Computed values

When a Zr atom occupying a Ti lattice site (Zr<sub>Ti</sub>) in γ-titanium aluminide (P4/mmm) (substitution level 1/16) is calculated with PBEsol, the substitution energy is 0.0 eV.

We ran HSE06 on ordered ScBiTe<sub>0.25</sub>Se<sub>0.75</sub> (I4mm) (remark: doubtful: it includes the strain energy of another functional's geometry) and found that its energy of mixing from ScBiTe and ScBiSe in the P4/nmm structure is 14.29 meV/atom.

When Sn2TeSeO10 (C2) is calculated with r2SCAN, the volume is 15 Å³/atom.

When neutral antisite Sn on the Br sublattice (Sn<sub>Br</sub>) (2-fold site) in stannous bromide (P6<sub>3</sub>/m) (supercell size: 36 atoms) is calculated with r2SCAN, the net spin moment of the cell is 1 μB and the largest spin moment on one atom is 0.259 μB.